Calculated properties

PBEsol predicts that monoclinic K2AuCuSe2 [C2/m] (+1.5% (010) biaxial strain) (remark: doubtful) has a directional harmonic mean hole mass ⟨1/mh*⟩⁻¹ of 0.384 m0.

PBEsol predicts that cubic LaAlF6 [Fm-3m] (+2% [110] uniaxial strain) (remark: doubtful) has a directional harmonic mean hole mass ⟨1/mh*⟩⁻¹ of 5.514 m0.

r2SCAN gives orthorhombic BaCa3Te4 [Cmmm] a directional harmonic mean hole mass ⟨1/mh*⟩⁻¹ of 0.370 m0, a Voigt–Reuss–Hill shear modulus of 23.09 GPa, a Hill-averaged Young's modulus of 57.39 GPa, a νH of 0.243 and a polycrystalline P-wave velocity of 3.889 km/s.

LMBJ gives trigonal BeTe [P-3m1] a directional harmonic mean hole mass ⟨1/mh*⟩⁻¹ of 0.401 m0.

LAK gives LiLuNiSn [F-43m] a directional harmonic mean hole mass ⟨1/mh*⟩⁻¹ of 0.247 m0.

PBEsol gives Cs2TaOCl5 [I4mm] a directional harmonic mean hole mass ⟨1/mh*⟩⁻¹ of 1.792 m0.

HSE06+D3(BJ) gives monoclinic C8H20Cl4Se2Sn [P21/c] (external pressure of 2 GPa) (remark: doubtful) a directional harmonic mean hole mass ⟨1/mh*⟩⁻¹ of 2.567 m0.

N12 gives tetragonal SrSnO3 [I4/mcm] (-3% biaxial strain in the (001) plane) (remark: doubtful) a directional harmonic mean hole mass ⟨1/mh*⟩⁻¹ of 1.737 m0.

MN12-SX predicts that monoclinic Al2SeSCl2 [Pm] (+1.2% [010] uniaxial strain) (remark: doubtful) has a directional harmonic mean hole mass ⟨1/mh*⟩⁻¹ of 2.044 m0.

PBEsol+D3(BJ) predicts that triclinic C11H24Cl6Al2Te2 [P-1] has a directional harmonic mean hole mass ⟨1/mh*⟩⁻¹ of 8.918 m0.

r2SCAN+D3(BJ) gives triclinic C10H8Br2F2N2Pt [P-1] (external pressure of 0.5 GPa) (remark: doubtful) a directional harmonic mean hole mass ⟨1/mh*⟩⁻¹ of 4.259 m0.

PBEsol predicts that monoclinic BiAs3Se6 [P21/m] (-0.75% (001) biaxial strain) has a directional harmonic mean hole mass ⟨1/mh*⟩⁻¹ of 0.491 m0, a strain energy of 0.739 meV/atom and a half-trace of the in-plane stress tensor (compression negative) of -0.583 GPa.